crystal; symmetry; case; method; remark; result; expt.
t-HfO2 (100) surface; -; 5.4 Å slab; optB88-vdW; -; conduction band minimum below the vacuum level 2.35 eV; HfO2 (phase not stated): electron affinity 2.5 eV
PdCoSi2; P21; -; GGA-PBE; -; E_form -0.41 eV per atom; -
Mo3TiCN; Imm2; -; GGA-PBE; -; cell volume per atom 12.3 Å³/atom; -
HgZnS2; P3m1; (11-20) surface, 5.9 Å film; PET-MAD-S 1.6 (machine-learned potential); -; surface energy per unit area 0.31 J/m2; -
B2 ScRu; Pm-3m; -; r²SCAN; doubtful; average DOS within approximately ±0.4 eV of the Fermi level 0.780 states/eV per atom; -
Si3C; P-4m2; neutral C vacancy, 32-atom cell; r²SCAN; -; average DOS within approximately ±0.4 eV of the Fermi level 0.177 states/eV per atom; -
AlInSTe2; -; freestanding sheet; r²SCAN; -; average DOS within approximately ±0.4 eV of the Fermi level 0.256 states/eV per atom; -
CdI2-type HfSe2; -; -; WC; doubtful: it includes the strain energy of another functional's geometry; E_form -1.34 eV per atom; -
rocksalt ZrN; Fm-3m; substitutional C impurity at the N site (C_N), 1 of 16 replaced; GGA-PBEsol; doubtful; ΔE_sub 1.65 eV; -
ordered Sc0.5Al0.5N (110) surface; P4/mmm; 6.4 Å slab; HSEsol; -; theoretical smallest direct gap 2.355 eV; -
O'3-NiNaO2; -; substitutional N impurity at the O site (N_O), doped with 25% nitrogen; HSE03; -; "total spin moment per cell 1 μ_B; max. atomic spin moment ms 0.899 μ_B"; -
MoTeSe; C2/m; freestanding sheet, 1L; LDA; -; cleavage energy 0.23 J/m2; -